First-principles data

We ran r²SCAN+rVV10 on Zr3SeS (Cmcm) and found that its excess enthalpy over a mechanical mixture of I4/mmm Zr$_3$Se$_2$ and I4/mmm Zr$_3$S$_2$ is 16.11 meV per atom.